Sn3Ge11Si2 (space group P3m1), Sn(Ge)[0] (site 3 of 11), 48-atom cell
functional: r²SCAN
mean outward displacement of first-shell atoms from the defect site: 0.135 Å
displacement d_max of the most displaced host atom: 0.175 Å